Relaxed structures from a DFT study of an O vacancy near the interface of nitrided SiO2 on the polar faces of 4H-SiC

They can include metastable forms and reference structures, such as a clean host or a free molecule. Learned potentials proposed many of the starting structures, and made any amorphous part.

A reaction's end (C83FH4N13O61Si122), relaxed in r2SCAN:
284
Lattice="11.0972 0 0 -0.4268 11.089 0 -0.4669 -0.38 26.8402" pbc="T T T"
C 7.997 0.72 0.548
C 2.039 2.07 0.727
C 6.357 6.518 0.75
C 3.299 7.297 0.704
C 0.214 7.957 0.692
C 10.146 2.951 0.806
N 5.016 1.38 0.933
C 1.229 5.065 0.87
N 8.387 8.792 0.89
N 5.418 9.571 0.869
N 2.461 10.253 0.947
N 10.554 10.977 0.902
N 7.107 3.61 0.979
N 4.206 4.288 0.977
N 9.261 5.828 1.01
Si 9.742 1.144 1.312
Si 5.042 7.856 1.281
Si 2.004 8.555 1.34
Si 10.057 9.295 1.305
Si 7.116 10.014 1.254
Si 1.588 0.329 1.365
Si 6.691 1.907 1.363
Si 3.77 2.593 1.371
Si 0.778 3.34 1.438
Si 8.788 4.14 1.439
Si 5.855 4.78 1.437
Si 2.958 5.519 1.432
Si 8.061 7.08 1.407
Si 4.151 10.761 1.368
Si -0.147 6.254 1.469
C 9.697 1.134 3.217
C 5.008 7.771 3.199
C 2.004 8.496 3.235
C 10.137 9.239 3.216
C 7.142 10.029 3.187
C 1.59 0.377 3.254
C 6.722 1.856 3.251
C 3.726 2.591 3.266
C 0.759 3.334 3.301
C 8.844 4.088 3.305
C 5.869 4.828 3.304
C 2.895 5.563 3.299
C -0.107 6.287 3.321
C 7.993 7.056 3.282
C 4.155 10.731 3.254
Si 6.29 0.138 3.882
Si 3.3 0.867 3.896
Si 0.313 1.603 3.89
Si 8.421 2.352 3.895
Si 5.439 3.088 3.904
Si 2.467 3.827 3.919
Si 10.56 4.56 3.929
Si 7.569 5.327 3.926
Si 4.597 6.061 3.908
Si 1.603 6.784 3.912
Si 9.703 7.537 3.91
Si 6.713 8.296 3.862
Si 3.723 9.002 3.866
Si 0.734 9.737 3.879
Si 8.85 10.486 3.85
C 6.29 0.129 5.784
C 3.303 0.864 5.789
C 0.314 1.599 5.782
C 8.427 2.343 5.788
C 5.446 3.086 5.792
C 2.461 3.826 5.801
C 10.562 4.562 5.808
C 7.571 5.317 5.807
C 4.594 6.055 5.796
C 1.6 6.782 5.802
C 9.702 7.529 5.797
C 6.709 8.274 5.773
C 3.725 8.994 5.775
C 0.74 9.727 5.777
C 8.85 10.472 5.758
Si 1.594 0.36 6.401
Si 9.704 1.101 6.398
Si 6.721 1.851 6.417
Si 3.741 2.59 6.412
Si 0.749 3.326 6.413
Si 8.847 4.076 6.412
Si 5.866 4.815 6.424
Si 2.889 5.554 6.417
Si -0.114 6.296 6.416
Si 7.993 7.041 6.423
Si 5.009 7.774 6.418
Si 2.021 8.503 6.424
Si 10.132 9.248 6.415
Si 7.143 9.989 6.408
Si 4.155 10.719 6.412
C 1.597 0.348 8.282
C 9.705 1.089 8.278
C 6.722 1.849 8.306
C 3.746 2.588 8.289
C 0.749 3.322 8.295
C 8.843 4.076 8.285
C 5.863 4.807 8.312
C 2.891 5.548 8.295
C -0.118 6.295 8.295
C 7.998 7.03 8.318
C 5.008 7.763 8.31
C 2.02 8.495 8.323
C 10.135 9.244 8.311
C 7.143 9.98 8.303
C 4.155 10.712 8.308
Si -0.103 -0.124 8.942
Si 8.001 0.614 8.935
Si 5.013 1.352 8.935
Si 2.048 2.061 8.889
Si 10.105 2.822 8.874
Si 7.147 3.578 8.938
Si 4.157 4.311 8.945
Si 1.178 5.081 8.896
Si 9.285 5.79 8.944
Si 6.288 6.532 8.947
Si 8.428 8.757 8.946
Si 5.436 9.48 8.945
Si 3.303 7.263 8.958
Si 0.307 8.006 8.962
Si 2.445 10.218 8.953
C 2.058 2.043 10.75
C 10.096 2.814 10.726
C 8.002 0.615 10.831
C 5.01 1.348 10.828
C 7.155 3.58 10.834
C 4.159 4.306 10.849
C 1.181 5.086 10.758
C 6.292 6.525 10.844
C 8.431 8.759 10.842
C 5.431 9.464 10.844
C -0.098 -0.126 10.852
C 9.293 5.782 10.852
C 3.296 7.247 10.865
C 0.298 7.995 10.879
C 2.442 10.206 10.862
Si 0.745 3.312 11.151
Si 9.72 1.118 11.446
Si 6.715 1.855 11.444
Si 8.009 7.028 11.449
Si 1.605 0.363 11.501
Si 3.72 2.577 11.456
Si 8.879 4.046 11.457
Si 5.874 4.799 11.474
Si 2.862 5.515 11.493
Si -0.097 6.253 11.516
Si 5.002 7.732 11.494
Si 2.008 8.474 11.497
Si 10.131 9.25 11.503
Si 7.135 9.983 11.456
Si 4.158 10.708 11.454
C 0.744 3.296 12.872
C 9.736 1.136 13.346
C 6.699 1.865 13.314
C 8.014 7.033 13.312
C 7.124 9.994 13.339
C 4.155 10.697 13.337
C 3.705 2.579 13.362
C 8.909 4.034 13.392
C 5.905 4.802 13.377
C 2.846 5.465 13.431
C 4.982 7.702 13.416
C 2.002 8.461 13.387
C 10.12 9.26 13.429
C 1.606 0.367 13.485
C -0.089 6.219 13.497
Si 6.265 0.143 13.944
Si 0.378 1.785 13.881
Si 8.42 2.332 13.941
Si 2.229 3.686 13.887
Si -0.351 4.334 13.923
Si 7.642 5.314 13.932
Si 3.717 8.98 13.932
Si 3.342 0.858 13.992
Si 5.433 3.104 13.993
Si 9.687 7.517 14.016
Si 6.712 8.251 13.963
Si 8.815 10.52 13.97
Si 4.569 5.937 14.052
Si 1.628 6.713 14.106
Si 0.733 9.696 14.086
C 0.781 3.169 15.183
H 6.711 8.282 15.434
O 3.625 0.947 15.618
O 8.392 2.16 15.581
O 7.774 5.49 15.551
O 3.557 9.027 15.568
O 8.544 10.704 15.605
N 6.287 0.391 15.689
O 4.581 5.664 15.694
N 9.502 7.676 15.741
N 5.374 3.085 15.762
N 0.764 9.349 15.835
N 1.846 6.818 15.883
Si 7.908 0.725 16.2
Si 5.037 1.442 16.292
H 0.796 3.09 16.264
Si 2.232 8.476 16.308
Si 8.54 6.499 16.579
Si 4.989 4.476 16.743
F 0.053 5.049 16.732
Si -0.553 8.639 16.736
Si 0.976 6.214 17.248
H 9.22 5.632 17.528
O 7.473 7.337 17.459
O 0.07 7.481 17.702
O 7.869 0.837 17.778
O 3.841 3.903 17.787
O 6.013 5.168 17.815
O 4.82 1.489 17.903
O 2.62 8.438 17.867
O 9.917 9.577 17.891
Si 6.587 6.51 18.529
Si 3.881 2.563 18.712
O 1.452 5.724 18.736
O 0.03 0.743 18.927
O 2.361 2.028 18.865
O 5.461 7.581 18.97
O 1.808 10.477 19.166
Si 7.534 0.303 19.256
O 5.871 10.335 19.291
Si 9.93 10.427 19.258
Si 2.332 8.967 19.364
Si 1.547 0.814 19.514
O 7.546 6.052 19.744
O 8.414 10.585 19.703
Si 5.295 8.919 19.869
O 7.405 1.655 20.131
O 10.215 6.169 20.074
Si 0.743 6.417 20.059
O 1.315 7.948 20.111
O 4.475 2.717 20.203
O 3.72 9.066 20.173
Si 8.802 5.569 20.636
O -0.46 9.868 20.641
O 8.808 3.931 20.704
O 1.418 0.899 21.14
O 6.061 8.581 21.238
Si 7.851 2.738 21.258
O 1.252 5.721 21.427
Si 5.055 2.605 21.705
O 6.459 3.417 21.765
Si 0.178 10.758 21.857
O 8.547 6.132 22.127
O 5.433 1.094 22.183
O 7.603 10.5 22.15
O 8.592 1.941 22.471
Si 6.616 9.293 22.556
O 3.95 3.134 22.745
O 10.512 0.207 22.788
O 1.224 9.978 22.821
Si 8.941 0.44 22.99
Si 1.321 5.828 23.027
Si 7.747 6.631 23.423
O 7.412 8.199 23.387
O 5.399 9.896 23.427
O 2.385 6.958 23.464
Si 5.284 0.312 23.597
O 1.832 4.414 23.59
O 6.394 5.76 23.628
O -0.083 6.179 23.73
O 3.714 0.261 23.883
Si 3.19 3.69 24.049
Si 2.031 10.394 24.171
O 8.576 0.093 24.548
O 8.642 6.525 24.746
O 4.615 7.354 24.733
O 6.108 1.011 24.827
O 4.225 4.708 24.765
Si 5.322 5.892 24.822
Si 3.017 7.562 24.811
O 2.581 9.094 24.931
O 2.662 2.562 25.084
Si 10.132 6.08 25.084
O 1.509 0.158 25.152
O -0.038 2.192 25.217
O 8.281 2.431 25.364
Si 7.587 0.941 25.528
O 10.014 4.502 25.468
Si 1.435 1.682 25.696
Si 9.754 2.947 25.833
O 2.53 6.73 26.126
O -0.304 7.175 26.118
O 6.16 5.863 26.2
H 0.805 4.689 26.62

A reaction's end (C83FH4N13O61Si122), relaxed in r2SCAN:
284
Lattice="11.0972 0 0 -0.4268 11.089 0 -0.4669 -0.38 26.8402" pbc="T T T"
C 7.984 0.699 0.544
C 2.024 2.058 0.713
C 3.283 7.285 0.692
C 0.206 7.945 0.68
C 10.126 2.938 0.796
C 6.337 6.515 0.756
N 5.003 1.377 0.923
C 1.213 5.056 0.863
N 8.372 8.785 0.886
N 5.403 9.565 0.866
N 2.448 10.249 0.941
N 10.542 10.97 0.897
N 7.092 3.607 0.971
N 4.191 4.283 0.973
N 9.248 5.823 1.005
Si 9.727 1.134 1.308
Si 5.024 7.852 1.28
Si 1.992 8.549 1.329
Si 10.044 9.287 1.293
Si 7.102 10.006 1.255
Si 1.575 0.323 1.361
Si 6.679 1.901 1.35
Si 3.756 2.587 1.362
Si 0.761 3.331 1.424
Si 8.774 4.135 1.431
Si 5.84 4.776 1.437
Si 2.942 5.513 1.427
Si 8.046 7.075 1.403
Si 4.137 10.757 1.361
Si -0.16 6.249 1.463
C 9.682 1.133 3.213
C 6.709 1.856 3.242
C 4.992 7.773 3.198
C 1.991 8.497 3.227
C 10.125 9.238 3.208
C 7.128 10.028 3.185
C 4.141 10.733 3.249
C 1.577 0.378 3.25
C 3.712 2.591 3.259
C 0.744 3.334 3.291
C 8.83 4.088 3.298
C 5.854 4.828 3.302
C 2.881 5.563 3.294
C -0.12 6.288 3.315
C 7.978 7.057 3.278
Si 8.837 10.486 3.844
Si 6.276 0.14 3.878
Si 3.286 0.87 3.892
Si 0.299 1.605 3.884
Si 8.406 2.353 3.889
Si 5.425 3.089 3.899
Si 2.453 3.829 3.913
Si 10.546 4.561 3.921
Si 7.556 5.329 3.921
Si 4.582 6.063 3.905
Si 1.59 6.787 3.907
Si 9.689 7.538 3.904
Si 6.698 8.297 3.859
Si 3.709 9.006 3.863
Si 0.721 9.738 3.872
C 6.276 0.139 5.78
C 3.291 0.875 5.787
C 0.3 1.608 5.777
C 8.412 2.352 5.782
C 5.432 3.095 5.789
C 2.448 3.836 5.796
C 10.549 4.57 5.8
C 7.557 5.326 5.802
C 4.58 6.065 5.793
C 1.588 6.792 5.798
C 9.688 7.538 5.791
C 6.695 8.284 5.769
C 3.711 9.005 5.772
C 0.727 9.738 5.772
C 8.836 10.481 5.752
Si 1.582 0.372 6.397
Si 9.69 1.111 6.392
Si 6.707 1.861 6.415
Si 3.728 2.602 6.412
Si 0.736 3.337 6.406
Si 8.833 4.085 6.405
Si 5.852 4.826 6.42
Si 2.877 5.565 6.415
Si -0.128 6.306 6.409
Si 7.979 7.052 6.416
Si 4.995 7.786 6.417
Si 2.008 8.515 6.42
Si 10.117 9.26 6.409
Si 7.129 10 6.404
Si 4.142 10.731 6.411
C 1.586 0.37 8.279
C 9.691 1.108 8.272
C 6.707 1.865 8.306
C 3.735 2.608 8.292
C 0.738 3.341 8.288
C 8.828 4.092 8.279
C 5.85 4.826 8.31
C 2.88 5.566 8.296
C -0.132 6.312 8.286
C 7.982 7.049 8.31
C 4.995 7.781 8.311
C 2.007 8.516 8.319
C 10.119 9.264 8.304
C 7.128 9.998 8.301
C 4.141 10.731 8.31
Si -0.115 -0.101 8.933
Si 7.988 0.633 8.934
Si 4.998 1.37 8.941
Si 2.037 2.084 8.889
Si 10.096 2.841 8.865
Si 7.131 3.597 8.936
Si 1.165 5.1 8.891
Si 9.268 5.81 8.931
Si 6.275 6.551 8.947
Si 0.293 8.027 8.949
Si 8.413 8.776 8.941
Si 5.421 9.5 8.947
Si 4.148 4.332 8.953
Si 3.29 7.284 8.957
Si 2.431 10.241 8.954
C 10.092 2.841 10.714
C -0.106 -0.09 10.839
C 7.99 0.639 10.833
C 4.993 1.372 10.839
C 2.049 2.077 10.752
C 7.139 3.602 10.831
C 1.167 5.113 10.754
C 9.271 5.807 10.833
C 6.279 6.551 10.846
C 8.417 8.784 10.839
C 5.416 9.491 10.85
C 4.155 4.337 10.868
C 3.282 7.279 10.864
C 0.28 8.025 10.857
C 2.425 10.238 10.868
Si 0.736 3.341 11.157
Si 9.713 1.15 11.437
Si 6.701 1.878 11.445
Si 8.867 4.067 11.431
Si 7.992 7.052 11.449
Si 1.592 0.405 11.505
Si 3.708 2.609 11.471
Si 5.877 4.831 11.497
Si 2.848 5.55 11.495
Si -0.123 6.285 11.485
Si 4.989 7.758 11.498
Si 1.985 8.504 11.489
Si 10.122 9.289 11.478
Si 7.122 10.005 11.461
Si 4.141 10.732 11.47
C 0.742 3.337 12.883
C 9.729 1.179 13.337
C 6.685 1.889 13.315
C 8.909 4.046 13.339
C 8.004 7.066 13.321
C 3.693 2.624 13.385
C 5.929 4.845 13.427
C 2.828 5.517 13.432
C -0.135 6.264 13.437
C 4.972 7.73 13.42
C 1.965 8.496 13.371
C 10.119 9.327 13.388
C 7.114 10.015 13.35
C 4.138 10.718 13.364
C 1.596 0.434 13.501
Si 0.356 1.854 13.91
Si 8.409 2.364 13.925
Si 2.215 3.755 13.901
Si -0.379 4.396 13.888
Si 3.682 8.984 13.936
Si 8.809 10.563 13.948
Si 6.258 0.165 13.955
Si 3.339 0.899 14.02
Si 5.431 3.137 14.001
Si 7.716 5.336 13.963
Si 9.68 7.604 13.969
Si 6.701 8.269 13.985
Si 4.556 5.973 14.066
Si 1.557 6.743 14.082
Si 0.725 9.761 14.075
C 0.722 3.342 15.21
H 6.711 8.259 15.466
O 3.646 0.976 15.647
O 8.39 2.2 15.566
O 8.189 5.414 15.552
O 3.479 8.915 15.557
O 8.566 10.75 15.587
N 6.309 0.415 15.701
O 4.537 5.686 15.707
N 9.533 7.816 15.681
N 5.381 3.11 15.763
N 0.754 9.469 15.828
N 1.567 6.803 15.853
Si 7.932 0.765 16.201
Si 5.068 1.471 16.304
H 0.695 3.327 16.3
Si 2.117 8.422 16.298
Si 9.197 6.306 16.483
Si 5.024 4.507 16.736
Si -0.611 8.836 16.701
Si 0.447 6.26 17.132
O 6.17 5.194 17.665
O 0.031 7.751 17.74
O 7.933 0.865 17.782
O 8.332 6.718 17.774
O 2.607 8.403 17.814
O 9.772 9.765 17.826
O 4.929 1.523 17.924
O 3.95 3.947 17.859
F 10.3 3.011 18.162
H -0.385 2.197 18.39
Si 6.943 6.341 18.497
O 1.037 5.645 18.559
O 6.048 7.691 18.661
Si 4.029 2.6 18.77
O 0.309 0.693 18.87
O 2.551 1.98 18.991
Si 10.022 10.492 19.238
Si 7.634 0.403 19.291
Si 2.491 8.821 19.349
O 6.061 10.34 19.343
O 2.084 10.395 19.373
Si 1.778 0.726 19.604
Si 5.578 8.822 19.726
O 9.032 -0.188 19.821
O 7.431 5.779 19.926
Si 0.656 6.364 20.003
O 3.983 8.75 19.96
O 7.409 1.751 20.149
O 10.117 6.248 20.142
O 1.454 7.804 20.082
O 4.651 2.821 20.233
O -0.352 9.811 20.553
Si 8.794 5.523 20.765
O 8.935 3.901 20.918
O 6.246 8.423 21.138
O 1.46 0.841 21.199
Si 7.926 2.711 21.363
O 1.177 5.634 21.367
Si 5.136 2.615 21.757
Si 0.224 10.656 21.842
O 6.556 3.376 21.942
O 5.43 1.065 22.152
O 8.543 6.165 22.217
O 7.596 10.403 22.166
O 8.657 1.816 22.503
Si 6.596 9.188 22.503
O 10.528 0.026 22.768
O 3.981 3.112 22.756
O 1.263 9.876 22.809
Si 8.972 0.308 23.004
Si 1.279 5.771 22.973
O 5.288 9.796 23.224
O 2.327 6.914 23.434
Si 5.273 0.224 23.526
O 1.823 4.365 23.531
Si 7.711 6.607 23.503
O 7.303 8.158 23.483
O 6.386 5.689 23.671
O -0.113 6.113 23.715
O 3.713 0.215 23.873
Si 3.173 3.656 24.034
Si 2.035 10.344 24.167
O 8.628 -0.003 24.573
O 4.575 7.306 24.68
O 6.142 0.843 24.768
O 4.184 4.672 24.783
Si 5.283 5.852 24.829
O 8.628 6.525 24.812
Si 2.978 7.508 24.782
O 2.568 9.045 24.94
O 1.499 0.122 25.124
O 2.636 2.527 25.061
Si 10.121 6.043 25.085
O -0.063 2.146 25.204
O 8.264 2.357 25.344
Si 7.601 0.852 25.509
O 9.979 4.46 25.455
Si 1.415 1.645 25.678
Si 9.728 2.903 25.816
O 2.522 6.687 26.116
O -0.289 7.138 26.109
O 6.119 5.862 26.206
H 0.791 4.683 26.613

A reaction's end (C83FH4N13O61Si122), relaxed in r2SCAN:
284
Lattice="11.0972 0 0 -0.4268 11.089 0 -0.4669 -0.38 26.8402" pbc="T T T"
C 7.995 0.717 0.549
C 2.038 2.069 0.725
C 3.298 7.296 0.703
C 0.214 7.956 0.692
C 10.144 2.949 0.805
C 6.355 6.517 0.75
N 5.015 1.38 0.932
C 1.228 5.064 0.869
N 8.386 8.791 0.89
N 5.417 9.571 0.869
N 2.46 10.253 0.946
N 10.553 10.976 0.902
N 7.106 3.61 0.978
N 4.204 4.288 0.976
N 9.26 5.827 1.01
Si 9.74 1.143 1.311
Si 5.041 7.856 1.28
Si 2.003 8.555 1.339
Si 10.056 9.294 1.303
Si 7.114 10.014 1.254
Si 1.587 0.329 1.363
Si 6.69 1.906 1.361
Si 3.769 2.592 1.37
Si 0.777 3.339 1.436
Si 8.787 4.139 1.437
Si 5.854 4.78 1.436
Si 2.956 5.519 1.431
Si 8.06 7.079 1.406
Si 4.149 10.76 1.366
Si -0.148 6.254 1.468
C 9.694 1.134 3.217
C 6.72 1.856 3.25
C 5.006 7.771 3.199
C 2.002 8.497 3.234
C 10.135 9.239 3.216
C 7.14 10.029 3.187
C 1.588 0.378 3.253
C 3.724 2.591 3.265
C 0.756 3.334 3.3
C 8.842 4.088 3.304
C 5.867 4.828 3.304
C 2.893 5.563 3.298
C -0.109 6.287 3.32
C 7.991 7.056 3.281
C 4.152 10.732 3.253
Si 8.848 10.487 3.849
Si 6.287 0.138 3.881
Si 3.297 0.867 3.895
Si 0.31 1.603 3.889
Si 8.418 2.352 3.894
Si 5.437 3.089 3.903
Si 2.464 3.828 3.918
Si 10.558 4.56 3.927
Si 7.567 5.327 3.925
Si 4.595 6.061 3.907
Si 1.601 6.785 3.911
Si 9.7 7.537 3.909
Si 6.711 8.296 3.861
Si 3.721 9.003 3.865
Si 0.732 9.737 3.878
C 6.287 0.13 5.783
C 3.3 0.865 5.789
C 0.31 1.6 5.781
C 8.424 2.344 5.787
C 5.442 3.087 5.791
C 2.457 3.827 5.801
C 10.559 4.563 5.807
C 7.568 5.318 5.806
C 4.591 6.056 5.794
C 1.597 6.784 5.801
C 9.699 7.53 5.796
C 6.706 8.275 5.772
C 3.721 8.996 5.774
C 0.737 9.729 5.776
C 8.847 10.473 5.758
Si 1.591 0.362 6.401
Si 9.701 1.102 6.398
Si 6.718 1.852 6.415
Si 3.737 2.591 6.411
Si 0.745 3.327 6.412
Si 8.844 4.077 6.41
Si 5.863 4.816 6.421
Si 2.886 5.556 6.415
Si -0.117 6.297 6.415
Si 7.99 7.042 6.42
Si 5.005 7.776 6.417
Si 2.018 8.505 6.423
Si 10.128 9.25 6.414
Si 7.14 9.991 6.407
Si 4.152 10.721 6.411
C 1.592 0.352 8.283
C 9.701 1.092 8.279
C 6.717 1.851 8.305
C 3.74 2.589 8.288
C 0.745 3.324 8.295
C 8.839 4.078 8.284
C 5.858 4.81 8.31
C 2.887 5.551 8.294
C -0.122 6.298 8.293
C 7.993 7.033 8.316
C 5.003 7.766 8.309
C 2.016 8.499 8.323
C 10.13 9.247 8.31
C 7.139 9.982 8.302
C 4.15 10.715 8.309
Si -0.108 -0.122 8.942
Si 7.996 0.617 8.934
Si 5.008 1.355 8.935
Si 2.042 2.065 8.891
Si 10.101 2.825 8.875
Si 7.142 3.581 8.935
Si 4.152 4.313 8.941
Si 1.174 5.082 8.894
Si 9.281 5.792 8.94
Si 6.283 6.535 8.944
Si 8.424 8.76 8.944
Si 5.431 9.482 8.944
Si 3.299 7.266 8.956
Si 0.303 8.009 8.96
Si 2.44 10.222 8.953
C 10.091 2.818 10.728
C 7.996 0.618 10.831
C 5.003 1.353 10.828
C 2.049 2.047 10.754
C 7.149 3.583 10.83
C 4.152 4.308 10.844
C 1.176 5.087 10.757
C 9.289 5.785 10.848
C 6.286 6.529 10.84
C 8.426 8.763 10.839
C 5.425 9.469 10.844
C -0.104 -0.122 10.854
C 3.292 7.252 10.864
C 0.294 8 10.876
C 2.435 10.212 10.862
Si 0.739 3.316 11.158
Si 9.714 1.121 11.447
Si 6.709 1.859 11.442
Si 8.003 7.032 11.44
Si 1.597 0.367 11.507
Si 3.712 2.582 11.458
Si 8.872 4.05 11.452
Si 5.865 4.801 11.465
Si 2.857 5.518 11.488
Si -0.099 6.258 11.509
Si 4.997 7.736 11.494
Si 2.004 8.48 11.495
Si 10.125 9.253 11.502
Si 7.13 9.986 11.457
Si 4.152 10.714 11.453
C 0.736 3.301 12.883
C 9.728 1.14 13.348
C 6.692 1.87 13.312
C 8.009 7.036 13.302
C 7.118 9.996 13.342
C 4.15 10.706 13.335
C 3.693 2.585 13.366
C 8.899 4.041 13.389
C 5.891 4.803 13.365
C 2.843 5.469 13.422
C 4.978 7.706 13.419
C 2 8.47 13.38
C 10.113 9.261 13.431
C 1.595 0.374 13.498
C -0.087 6.227 13.485
Si 6.259 0.147 13.944
Si 0.363 1.795 13.894
Si 8.411 2.337 13.941
Si 2.221 3.702 13.892
Si -0.366 4.353 13.917
Si 7.621 5.317 13.908
Si 3.712 8.99 13.932
Si 3.335 0.863 13.996
Si 5.424 3.107 13.992
Si 9.687 7.513 13.997
Si 6.709 8.252 13.963
Si 8.809 10.522 13.974
Si 4.563 5.94 14.051
Si 1.636 6.723 14.103
Si 0.727 9.695 14.094
C 0.738 3.211 15.198
H 6.725 8.27 15.438
O 7.708 5.504 15.529
O 3.621 0.953 15.62
O 8.387 2.163 15.58
O 3.554 9.054 15.564
O 8.541 10.704 15.61
N 6.284 0.393 15.688
O 4.585 5.661 15.691
N 9.515 7.625 15.728
N 5.374 3.085 15.759
N 0.758 9.327 15.836
N 1.886 6.824 15.862
Si 7.905 0.728 16.202
Si 5.035 1.444 16.293
H 0.736 3.144 16.283
Si 2.24 8.47 16.306
Si 8.551 6.455 16.525
Si 4.992 4.474 16.742
H 0.32 4.972 16.655
Si -0.532 8.577 16.742
Si 1.005 6.112 17.204
F 9.322 5.382 17.409
O 7.606 7.255 17.536
O 0.087 7.393 17.665
O 7.865 0.841 17.779
O 3.847 3.903 17.789
O 6.028 5.16 17.806
O 4.823 1.491 17.904
O 2.629 8.446 17.861
O 9.943 9.504 17.907
Si 6.625 6.468 18.557
Si 3.884 2.563 18.715
O 1.465 5.69 18.739
O 0.053 0.697 18.898
O 2.365 2.021 18.867
O 5.52 7.582 18.934
O 1.852 10.473 19.204
Si 7.547 0.292 19.255
O 5.878 10.331 19.293
Si 9.946 10.389 19.251
Si 2.349 8.949 19.365
Si 1.558 0.8 19.514
O 8.426 10.56 19.678
O 7.527 5.989 19.799
Si 5.321 8.9 19.857
Si 0.747 6.402 20.04
O 7.431 1.635 20.143
O 10.216 6.164 20.084
O 1.313 7.938 20.091
O 4.484 2.719 20.203
O 3.745 9.012 20.167
O -0.455 9.854 20.647
O 8.843 3.904 20.731
Si 8.822 5.54 20.657
O 1.399 0.904 21.137
O 6.09 8.559 21.223
Si 7.871 2.719 21.272
O 1.255 5.722 21.422
Si 5.067 2.6 21.704
O 6.476 3.403 21.765
Si 0.182 10.751 21.857
O 8.57 6.106 22.149
O 7.621 10.481 22.147
O 5.438 1.085 22.175
O 8.598 1.92 22.491
Si 6.629 9.276 22.546
O 3.965 3.129 22.747
O 10.522 0.187 22.802
O 1.24 9.977 22.814
Si 8.951 0.418 23
Si 1.324 5.824 23.02
Si 7.756 6.617 23.43
O 7.417 8.184 23.386
O 5.405 9.883 23.404
O 2.388 6.954 23.462
Si 5.292 0.299 23.587
O 1.838 4.409 23.58
O 6.4 5.749 23.633
O -0.076 6.173 23.735
O 3.725 0.253 23.883
Si 3.194 3.687 24.044
Si 2.039 10.39 24.169
O 8.58 0.071 24.556
O 4.618 7.349 24.732
O 6.116 0.994 24.82
O 4.226 4.704 24.766
Si 5.324 5.887 24.822
O 8.645 6.522 24.758
Si 3.019 7.556 24.809
O 2.585 9.088 24.931
O 1.516 0.154 25.149
O 2.664 2.559 25.081
Si 10.137 6.074 25.085
O -0.038 2.184 25.216
O 8.283 2.418 25.362
Si 7.59 0.928 25.527
O 10.014 4.495 25.468
Si 1.438 1.678 25.692
Si 9.755 2.94 25.83
O 2.533 6.726 26.125
O -0.299 7.171 26.12
O 6.16 5.86 26.201
H 0.805 4.689 26.62
